## an O vacancy with 2 N in place of 2 O beside it near the interface of amorphous SiO2 on amorphous InGaZnO4 (model 2), 3.2 Å into the amorphous InGaZnO4 from interface 1
r²SCAN results
remark: one site in one model; shallow levels aren't counted; involves a charge at which two N have bonded as N2 or its anion; the defect moves or rebonds away from this site
stable charge across the gap of amorphous InGaZnO4: 6 e